DFT results

DFT-r2SCAN predicts that AlB3P2As2 (space group P3m1) has an electronic density of states near the Fermi level (within about 0.4 eV) of 0.119 states/eV per atom.

MS1 gives a substitutional Te impurity at the As site in BiAsSe (space group Pnma, no. 62) (substitution level 1/8) an electronic density of states near the Fermi level (within about 0.4 eV) of 0.193 states/eV per atom.

DFT-r2SCAN predicts that a substitutional N impurity at the O site in cubic ReO3 (space group Pm-3m, no. 221) (2.08% N-doped) has an electronic density of states near the Fermi level (within about 0.4 eV) of 0.210 states/eV per atom.

DFT-PBEsol gives a substitutional In impurity at the Ir site in IrCo5Ni (space group I4mm, no. 107) (substitution level 1/5) an electronic density of states near the Fermi level (within about 0.4 eV) of 1.207 states/eV per atom, a spin polarization ratio near the Fermi energy of -46.74 % and a largest on-site spin moment of 1.750 μ_B.

DFT-r2SCAN gives a substitutional Zn impurity at the Ni site in Ti4NiCu (space group P4/mmm, no. 123) (substitution level 1/4) an electronic density of states near the Fermi level (within about 0.4 eV) of 0.725 states/eV per atom.

DFT-r2SCAN gives ScAg8Zn4 (space group C2/m) an electronic density of states near the Fermi level (within about 0.4 eV) of 0.416 states/eV per atom.

DFT (LDA) gives Co3CuS8 (space group R-3, no. 148) an electronic density of states near the Fermi level (within about 0.4 eV) of 0.571 states/eV per atom.

DFT (LDA) predicts that Mg4NiCu2 (space group R-3m, no. 166) has an electronic density of states near the Fermi level (within about 0.4 eV) of 0.373 states/eV per atom.

DFT-PBEsol predicts that a neutral B vacancy (site 1 of 3) in CrB2 (space group P63/mmc) (48-atom cell) has an electronic density of states near the Fermi level (within about 0.4 eV) of 0.408 states/eV per atom.

DFT-HSE06 gives Y2Sc4Ge3O2 (space group I4/mmm, no. 139) an electronic density of states near the Fermi level (within about 0.4 eV) of 0.421 states/eV per atom.

rev-vdW-DF2 predicts that the neutral Ge vacancy (next to 5 Ge, 1 Nb and 4 Ti) in Ti3NbGe8 (space group C222, no. 21) (periodic cell with 24 atoms) has an electronic density of states near the Fermi level (within about 0.4 eV) of 0.483 states/eV per atom.

DFT-PBEsol gives the neutral O vacancy (3-fold site) in Sc6BiO12 (space group R-3, no. 148) (periodic cell with 38 atoms) an electronic density of states near the Fermi level (within about 0.4 eV) of 0.000 states/eV per atom.